First-principles data

Crystal & Space group & Functional & Result \\
\hline
lithium manganese phosphide (LiMn₂P₂) & P4̄m2 & r²SCAN & largest atomic moment 3.93 μB; magnetisation 0.00 T; size of the spin polarisation at Fermi level 0.0 %; lead of parallel spins over the best other order -43.8 meV per magnetic atom \\
intermetallic Ti₂CoCu & P4/mmm & r²SCAN & largest atomic moment 1.54 μB; magnetisation 0.01 T; size of the spin polarisation at Fermi level 34 %; lead of parallel spins over the best other order 37 meV per magnetic atom \\
lithium iron chromium oxide (Li₂FeCrO₄) & R3̄m & r2SCAN+U & largest atomic moment 3.99 μB; magnetisation 0.00 T; lead of parallel spins over the best other order -3 meV per magnetic atom \\
rhodium vanadium oxide (RhVO₄) & Cmmm & r²SCAN & largest atomic moment 0.39 μB; magnetisation 0.04 T; size of the spin polarisation at Fermi level 55 %; lead of parallel spins over the best other order 5 meV per magnetic atom \\